With GGA-PBEsol, we obtain for rhombohedral K2B2ZrO6 (space group R-3m) (remark: doubtful) a directional harmonic mean hole mass ⟨1/m_h*⟩⁻¹ of 1.717 m_e.
Calculations on the (010) β-NaFeO2-type LiInSe2 surface (thickness t = 12.8 Å) with PBE0@PBE yield a conduction band minimum below the vacuum level of 3.7 eV.
Calculations on the (11-20) wurtzite InN surface (space group P63mc) (thickness t = 7.2 Å) with GGA-PBE yield an ionization energy of 5.3 eV.
Calculations on the (10-10) hexagonal PbZnSSe surface (space group P63mc) (thickness t = 10.2 Å) with LDA (remark: doubtful: it includes the strain energy of another functional's geometry) yield a surface formation energy of 0.3 J/m^2.
With optB88-vdW, we obtain for the (001) rock-salt TlBr surface (thickness t = 10.2 Å) an ionization energy of 5.7 eV.
Calculations on the (100) AuCd-type MoIr surface (thickness t = 11.1 Å) with r²SCAN (remark: doubtful: it includes the strain energy of another functional's geometry) yield a surface formation energy of 2.7 J/m^2.
Calculations on a 2D sheet of orthorhombic Sb2Se3 (space group Pnma) (1 monolayer) with HSE06@PBE yield a computed smallest direct gap of 1.381 eV. As measured, bulk Sb2Se3 (orthorhombic, Pnma) has a smallest direct gap of 1.17 eV (298 K).
With r²SCAN, we obtain for C substituting for N (site 3 of 4) in Ge3N4 (space group P31c) (1 in 16) a net magnetic moment of the simulation cell (spin only) of 1 μ_B and a maximum spin magnetic moment on a single atom of 0.424 μ_B.